First-principles data

| formula | symmetry | case | method | calculated direct band gap [eV] |
|---|---|---|---|---|
| monoclinic ordered SnS$_{0.6}$Se$_{1.4}$ | Cm | 2D sheet, 1 ML | HSE06@PBE | 1.498 |